With DFT-PBEsol, we obtain for Hf7ZrC2N2 (Pmm2) a density of states within about 0.4 eV of the Fermi level of 0.513 states/eV per atom.
With DFT (r2SCAN), we obtain for orthorhombic PdZn3Au10W2 (#38) (-0.5% biaxial strain in the (001) plane) a lattice constant a of 5.900 Å, a lattice constant b of 7.607 Å, a lattice constant c of 11.73 Å, a density of 16.66 g/cm³, a mean distance to the nearest neighbour of 2.767 Å and a shortest distance from Au to its first shell of neighbours of 2.752 Å.
With MACE-MPA-0 (machine-learned potential), we obtain for In5GaTe8 (I-4) an elastic constant C44 of 7.28 GPa, a Poisson's ratio (Hill average) of 0.351, a longitudinal speed of sound in a polycrystal of 2.704 km/s, a transverse speed of sound in a polycrystal of 1.296 km/s and an elastic Debye temperature of 134.4 K.
Calculations on RuIrNi2Cu8 (I4/mmm) with optB88-vdW yield a density of states within about 0.4 eV of the Fermi level of 0.832 states/eV per atom.
With DFT-PBEsol, we obtain for tetragonal Tb2Ba3O5Cl2 (#139) (+2.4% biaxial strain in the (110) plane) a calculated band gap of 0.2 eV.
Calculations on monoclinic C10H4F3NO2S (#14) with r²SCAN+D3(BJ) (remark: doubtful) yield a hole mass (harmonic mean over directions) of 5.069 m_e.
Calculations on hexagonal AuSrAs (#194) with DFT (r2SCAN) yield a shear modulus (Hill average) of 36.93 GPa, a Young's modulus (Hill average) of 92.82 GPa, an elastic constant C11 of 149.5 GPa, an elastic constant C12 of 60.76 GPa, an elastic constant C13 of 26.36 GPa and an elastic constant C33 of 83.58 GPa.
With DFT (r2SCAN), we obtain for Rb2PtC6N6 (P-31m) a hole mass (harmonic mean over directions) of 4.753 m_e, a shear modulus (Hill average) of 3.96 GPa, a Young's modulus (Hill average) of 10.92 GPa, an elastic constant C11 of 19.07 GPa and an elastic constant C12 of 13.73 GPa.
With SCAN, we obtain for monoclinic SnGa2Sc2O8 (#12) a calculated smallest direct gap of 3.945 eV.
Calculations on orthorhombic Pt5Co6Ti (#65) with SevenNet-l3i5 (machine-learned potential) yield a bulk modulus of 213 GPa.
Calculations on monoclinic Ga4InHg2 (#12) with optB88-vdW yield a density of states within about 0.2 eV of the Fermi level of 0.409 states/eV per atom.
Calculations on tetragonal Al2Ni3Co (#99) with MACE-MPA-0 (machine-learned potential) yield a formation energy of -0.4 eV per atom.
Calculations on tetragonal NiCoCeAs2 (#129) (-2.4% uniaxial strain along [110]) with DFT (r2SCAN) yield a lattice constant a of 4.141 Å, a lattice constant c of 9.235 Å, a density of 8.551 g/cm³, a mean distance to the nearest neighbour of 2.491 Å, a shortest distance from Ce to its first shell of neighbours of 3.069 Å and a longest distance from Ce to its first shell of neighbours of 3.533 Å.
With hybrid DFT (HSE06), we obtain for Cu4AgAl5 (P4/mmm) a volume of 14 Å³ per atom.
With PET-OMat-S (machine-learned potential), we obtain for orthorhombic Ni5PdFe4Mn2 (#25) a formation energy of 0.0 eV per atom.
With hybrid DFT (HSE06), we obtain for rhombohedral Sn7S6Se (#148) a calculated band gap of 0.0 eV.
Calculations on monoclinic WMo3Se12 (#8) with hybrid DFT (HSE06) yield a calculated band gap of 0.6 eV.
With DFT-PBEsol, we obtain for orthorhombic CrYO3 (#62) (+0.8% uniaxial strain along [100]) (remark: not the ground state; doubtful: the result may have an error that comes from the set-up or the analysis) an electron effective mass of 1.15 electron masses.
Calculations on tetragonal Pt3Fe2Mo (#123) with PBEsol+SOC yield a density of states within about 0.2 eV of the Fermi level of 0.715 states/eV per atom, a largest spin moment on one atom of 2.858 μB and a largest orbital moment on one atom, in size of 0.071 μB.
Calculations on monoclinic Hg2Cs2Br2I3Cl (#6) with DFT (r2SCAN) yield a lattice constant a of 8.072 Å, a lattice constant b of 6.788 Å, a lattice constant c of 8.735 Å, a density of 4.548 g/cm³, a mean distance to the nearest neighbour of 2.824 Å and a β of the conventional cell of 108.5 °.
Calculations on monoclinic C4H6N2Se3 (#14) (on the lattice of C4H6N2S3) with HSE06+D3 yield a mean distance to the nearest neighbour of 1.299 Å and a mean distance from the Se site to its first shell of neighbours of 1.871 Å.
With PET-OMat-S (machine-learned potential), we obtain for hexagonal Pb3Au2 (#194) a volume of 28 Å³ per atom.
Calculations on tetragonal Ga2CuIr2FeTi2 (#115) (-1.5% biaxial strain in the (001) plane, other dimensions held) with DFT (r2SCAN) yield a magnetic moment of 0.2 μB per atom.
With hybrid DFT (HSE06), we obtain for YGe (P63/mmc) (started as NiAs type) (remark: doubtful: it includes the strain energy of another functional's geometry) an energy relative to the Cmcm structure of 372.7 meV/atom.
Calculations on trigonal Be7HgS5Se3 (#156) with DFT (r2SCAN) yield an onset of strong absorption (10 per μm) of 4.190 eV, a reflectance at 589 nm of 18.67 %, a refractive index at 589 nm of 2.521, an extinction coefficient at 589 nm of 0.041, a refractive index at 193 nm of 3.592 and an extinction coefficient at 193 nm of 1.321.
Calculations on Pt2Si (I4/mmm) with WC yield a calculated band gap of 0.0 eV.
Calculations on trigonal Sn3SeTe2 (#164) (+1% uniaxial strain along [0001]) with DFT (r2SCAN) yield a lattice constant a of 4.414 Å, a lattice constant c of 10.90 Å, a density of 6.230 g/cm³, a mean distance to the nearest neighbour of 3.109 Å, a shortest distance from Se to its first shell of neighbours of 3.042 Å and a longest distance from Se to its first shell of neighbours of 3.042 Å.
Calculations on monoclinic Mo2NiSi2 (#12) with DFT (r2SCAN) yield a volume of 13 Å³ per atom.
With OFR2, we obtain for 5H-CrBaO3 (#164) (remark: not the ground state) a density of states within about 0.4 eV of the Fermi level of 0.465 states/eV per atom, a spin polarisation near the Fermi level of 99.25 % and a largest spin moment on one atom of 2.153 μB.
Calculations on tetragonal CuPt2Sc (#123) with DFT (r2SCAN) yield a formation energy of -1.0 eV per atom.
Calculations on orthorhombic AgTi (#74) with AM05 yield a magnetic moment of 0.0 μB per atom.
Calculations on orthorhombic PF3 (#40) (at 4 GPa) with DFT (LDA) (remark: doubtful) yield a hole mass (harmonic mean over directions) of 5.217 m_e.